Simulation summary

AgAuPdSn (F-43m), (110) surface, 18.4 Å film
functional: HISS
DOS near EF (about ±0.2 eV): 0.268 states/eV per atom

Mg3Ga2Al (No. 72)
functional: PET-OMat-S (machine-learned potential)
E_f: -0.10 eV per atom